First-principles data

the transition state of the gas-phase ligand exchange TiBr4 + Al(C2H5)3 → Ti(C2H5)Br3 + Al(C2H5)2Br (singlet path, step 1 of 2) was studied in ωB97X-D3(BJ), where its separation of the aluminum and bromine atoms between which the reaction forms a bond equals 2.65 Å and its Mayer bond order (MBO) of the Al–Br bond created during the reaction equals 0.28.